Simulation summary

crystal, symmetry, system, measured, theory, result
V2MoSi, P42/mmc, -, -, r2SCAN meta-GGA, lattice constant a 4.709 Å; lattice constant c 4.840 Å; density 6.990 g/cm³; mean distance to the nearest neighbour 2.434 Å; mean distance from V to its 14 nearest neighbours 2.763 Å
AgGa₃As₂Se₂, P4̄m2, "Al on the Ga site (next to 2 As and 2 Se), 1 out of 12", -, r2SCAN meta-GGA, lattice constant a 3.994 Å; lattice constant c 11.95 Å; mean distance from the doped site to its 4 nearest neighbours 2.434 Å; change in volume per atom -0.024 %
Te, Pm3̄m, -, Te (rhombic): density = 6.24 g/cm³ (293 K), r2SCAN meta-GGA, lattice constant a 3.187 Å; density 6.544 g/cm³; mean distance to the nearest neighbour 3.187 Å; shortest distance between two atoms 3.187 Å
V₇Ni, I4/mmm, "Co on the Ni site, 1 out of 4", -, r2SCAN meta-GGA, lattice constant a 4.162 Å; lattice constant c 11.81 Å; mean distance from the doped site to its 8 nearest neighbours 2.533 Å; change in volume per atom -0.236 %